DFT results

DFT (PBEsol) predicts that Ni2Co3Y (P6/mmm, no. 191) (moments aligned in the same direction) has an atomic volume of 13.1 Å³ per atom.
MACE-MPA-0 (machine-learned potential) predicts that Sc2Ba3O7 (I4/mmm, no. 139) (remark: without LO-TO splitting) has a highest phonon wavenumber at q = 0 (without LO–TO splitting) of 434 cm⁻¹.
RPA@r2SCAN predicts that AlTaZr (P63/mmc, no. 194) has a formation enthalpy of -0.28 eV per atom.
DFT (PBEsol) gives Zn3Be2SSe4 (I-4m2, no. 119) (remark: without LO-TO splitting) a highest phonon wavenumber at q = 0 (without LO–TO splitting) of 541 cm⁻¹.
RPA@r2SCAN gives VCoSr2O6 (Fm-3m, no. 225) a formation enthalpy of -2.50 eV per atom.
PET-OMAD-S (machine-learned potential) gives MoTaTi4Zr2Ge4 (I4mm, no. 107) a bulk modulus K of 146 GPa.
hybrid DFT (HSE06) predicts that Ag5Si (P-62m) (remark: doubtful: it includes the strain energy of another functional's geometry) has a formation enthalpy of 0.14 eV per atom.
MACE-MPA-0 (machine-learned potential) predicts that IrPtNi2Al4 (I4mm) has a C44 of 95.65 GPa, a Poisson's ratio (Hill) of 0.379, a vL (polycrystal) of 5.170 km/s, a polycrystalline transverse sound velocity of 2.281 km/s and a θD^el of 323.7 K.
hybrid DFT (HSE06) gives Pt (R-3m, no. 166) (-1% biaxial strain parallel to (0001)) a density of states within about 0.2 eV of the Fermi energy of 1.040 states/eV per atom, a Fermi velocity averaged over the Fermi surface of 6.168 10⁵ m/s, an E_strained − E_unstrained of 4.610 meV per atom and an avg. in-plane stress (+ = tension) of -5.260 GPa.
PBEsol+DMFT predicts that D022 Al3Nb (I4/mmm, no. 139) has a largest persistent d-electron local moment in the paramagnet of 0.000 μ_B, a largest instantaneous d-shell magnetic moment of 1.700 μ_B and an effective mass enhancement of 1.084.
DFT (LDA) gives TaScO4 (P21, no. 4) (+1.5% shear deformation between [100] and [010]) (remark: doubtful: the cell may not be fully relaxed) a CBM effective mass of 2.00 m_e.
DFT (r2SCAN) gives SrMgO2 (Cmcm) a CBM effective mass of 0.37 m_e.